First-principles data

Within PBE, a V_O^{0} center (site 5 of 5) in Ba2Pd7Hg3O14 (space group C2/m) (supercell of 26 atoms) is found to have an average outward movement of the atoms coordinating the defect site of -0.254 angstrom and a greatest distance moved by any host atom of 0.421 angstrom.

A neutral N vacancy (site 2 of 3) in TiMo3CN3 (space group P3m1) (32-atom cell) was studied in PBEsol, where its average outward movement of the atoms coordinating the defect site equals 0.029 angstrom and its greatest distance moved by any host atom equals 0.070 angstrom.

A C_Si^{0} center in SiC (space group I-4m2) (+1% biaxial strain in the (001) plane, 32-atom supercell) was studied in PBEsol, where its average outward movement of the atoms coordinating the defect site equals -0.221 angstrom and its greatest distance moved by any host atom equals 0.221 angstrom.

Within r2SCAN, a neutral Ge-on-Si antisite (site 1 of 9) in GeSi9 (space group Cm) (30-atom cell) is found to have an average outward movement of the atoms coordinating the defect site of 0.035 angstrom and a greatest distance moved by any host atom of 0.036 angstrom.